Calculated properties

We ran r2SCAN on HSE06 geometries on Hg on C's site in C [Fd-3m] (charge 0, spin 1, about C2v symmetry, nucleus: C with 3 C at 1.49 to 1.50 Å and 1 Hg at 1.96 Å, with the most spin, mean of 2 alike) and found that its atomic spin population (Voronoi partitioning) is 0.422 electrons.
When an O atom (neighbours Zn at 1.90 Å (which has 4 O), Ga at 1.96 Å (6 O), In at 2.09 Å (6 O)) in low-density a-InGaZnO₄ (ρ = 5.53 g/cm³) (defect-free, quenched sample 7, 1 eV broadening, energy scale calibrated to ZnO's measured peak) is calculated with LAK with a full core hole on r2SCAN geometries (remark: not checked against measurements; a learned potential made the glass), the O K-edge XAS peak cross-section (1st of 5 peaks) is 1.02 Mb, the O K-edge XAS peak cross-section (peak 2 of 5) is 0.59 Mb, the O K-edge XAS peak height (absolute cross section, 3rd of 5 peaks) is 0.62 Mb, the O K-edge NEXAFS peak height (absolute cross section, 4th of 5 peaks) is 0.67 Mb and the O K-edge NEXAFS peak height (absolute cross section, 5th of 5 peaks) is 0.41 Mb.
We ran transition-state theory with Eckart tunneling on ωB97M-V//ωB97X-D3(BJ) on the gas-phase addition WO2Cl2 + H2S → WO(OH)(SH)Cl2 (remark: not checked against measurements; may be far slower at low pressure) and found that its base-10 logarithm of the high-pressure-limit probability of reaction per collision at 100 °C is -14.0, its base-10 logarithm of the high-pressure-limit probability of reaction per collision at 200 °C is -12.1, its base-10 logarithm of the high-pressure-limit probability of reaction per collision at 300 °C is -10.8 and its base-10 logarithm of the high-pressure-limit probability of reaction per collision at 400 °C is -9.9.
We ran r2SCAN on r2SCAN+rVV10 geometries on a surface Al atom (bonded to 9 Al, and to Al of the adsorbate; 0.1 Å below the adsorbate-free surface's top heavy atom; one of 2 alike) beside the adsorbed product of the step AlCl3 → AlCl2* + Cl* on adsorbate-free Al (111) facet (coverage 0.91 per nm²) (remark: the product may have lower forms) and found that its Q_Bader of Al (ground state) is 0.00 e, its QTAIM charge of Al in the presence of the core hole, including the hole's charge is -1.71 e and its initial-state Al 2p3/2 CLS range over like atoms (max − min) is 0.07 eV.
We ran HSE06 ΔSCF on r2SCAN+rVV10 geometries on a Ti atom (bonded to 4 Cl, and to 2 F of the surface) of intact adsorbed TiCl4 on fluorinated monoclinic HfO₂(1̄11) surface (18.3 F/nm²) (coverage 0.76 per nm²) (remark: its lab check passed, but had no case like this; the surface is metastable, as it has a lower form; partly dissociated, with a bond stretched by over 18%; its calibration, in a metal, may not carry over; a bond of the surface opens; less sure for a transition metal in a compound) and found that its Ti 2p3/2 BE (vs. E_vac of the adsorbate-free surface, one-point calibration to experiment) is 464.90 eV.
We ran HSE06 on r2SCAN geometries on a Zn atom (bonded to 4 O; to 5 O without the defect; 1.99 Å from the defect) at an O vacancy with two H 2.2 and 4.7 Å away (charge +2; as one H on metal and a hydroxyl; the missing O was bonded to 2 In, 1 Ga and 1 Zn; the metals nearest to the vacant site are Zn at 2.0 Å, Ga at 2.1 Å, In at 2.5 Å, In at 2.9 Å and Ga at 3.2 Å) in amorphous In-Ga-Zn-O (In:Ga:Zn = 1:2:1) (remark: such values missed their lab check; a learned potential made the glass) and found that its ⁶⁷Zn quadrupolar coupling constant C_Q is -14.9 MHz.
We ran hybrid DFT (HSE06) on Co at the Hf position in HfZrO₄ (HZO) [#7] (polar orthorhombic phase, Hf and Zr in alternate (001) planes, charge -1, spin 2, about C1 symmetry) and found that its total spin-up minus spin-down population of the Co atoms is 3.20 electrons, its total spin-up minus spin-down population of the Hf atoms is 0.01 electrons, its total spin-up minus spin-down population of the O atoms is 0.78 electrons and its total spin-up minus spin-down population of the Zr atoms is 0.01 electrons.
We ran r2SCAN+rVV10 on a bilayer of GaSe-type Ga2SeTe (Te-Ga-Ga-Se from the bottom) on SnSe2 sliding from AbC AccA to AbC BaaB stacking (sites lettered from the bottom, anions in capitals, strained to a common lattice) (remark: not checked against measurements) and found that its in-plane lattice parameter a is 3.866 Å, its ε_biax(SnSe₂ layer) is 1.31 %, its biaxial strain of the GaSe-type Ga2SeTe (Te-Ga-Ga-Se from the bottom) layer is -1.25 % and its magnitude of the electrostatic potential step across a lone GaSe-type Ga2SeTe layer on this lattice is 0.339 V.
When an In atom (neighbours O at 2.05, 2.11, 2.12, 2.22 and 2.26 Å; nearest metal Zn at 3.01 Å; 2.66 Å from the defect) at interstitial H (charge +1; as a hydroxyl; nearest metals Ga at 2.6 Å, In at 2.7 Å, In at 2.8 Å, In at 2.9 Å and Zn at 3.3 Å) in amorphous In-Ga-Zn-O (In:Ga:Zn = 5:1:6) is calculated with r2SCAN ΔSCF (remark: not checked against measurements; a learned potential made the glass; without the cell's charged background, about 0.2 eV higher per unit of positive charge), the In 3d XPS binding energy shift vs. the mean over In atoms in the defect-free film is 0.51 eV.
We ran RPBE on r2SCAN geometries on Fe at the Si position in orthorhombic TiSi₂ (titanium disilicide) [#63] (the lowest of the inequivalent sites, rich limits set by the pure elements or spontaneous vacancies, ignoring other compounds) (remark: not checked against measurements) and found that its Fe impurity formation energy in the Ti-rich limit, referenced to bulk Fe is -0.23 eV and its Fe impurity formation energy in the Si-rich limit, referenced to bulk Fe is 0.46 eV.
When a single Bi adatom on uncoated GaAs(110) is calculated with r2SCAN+rVV10 (remark: this method missed its lab check on metal adatoms), the energy change on adsorbing an isolated atom on the surface (negative if bound) is -1.774 eV.
When the reaction OH* + H2O2 → OOH* + H2O (surface group's replacement) on (0001) surface of α-Al₂O₃, hydroxylated with 15.3 bridging OH per nm² (1.37 nm² cell) is calculated with RPBE//r2SCAN+rVV10 (remark: not checked against measurements; the product isn't quite the equation's), the overall reaction energy ΔE (isolated reactants → isolated products) is 1.52 eV, the E(adsorbed products before desorption) − E(separated reactants) is 1.21 eV and the desorption energy E_des of the gaseous product is 0.30 eV.